We ran transition-state theory on HSE06-D3(BJ)//r2SCAN+rVV10 on the reaction O-[C4H12NSi]* + HfCl4 → O-HfCl3* + [C4H12NSi]Cl at a full inhibitor layer of bis(dimethylamino)dimethylsilane (bound by SiMe2(NMe2)2 + H* → SiC4H12N* + C2H7N; 1.8 per nm²) on amorphous Al2O3 surface bearing 7.2 OH groups per nm² (1.11 nm² cell, gas at 10 Pa) (remark: not checked against measurements; an unconfirmed saddle; one patch of a glass that a learned potential made; the separated products may be too high; the slab has a lower form; with estimated vibrations) and found that its log10 of the site-normalised net rate (s⁻¹) at 150 °C, parallel reactions not considered is -13.0, its log10 of the site-normalised net rate (s⁻¹) at 250 °C, parallel reactions not considered is -8.3 and its log10 of the site-normalised net rate (s⁻¹) at 350 °C, parallel reactions not considered is -6.9.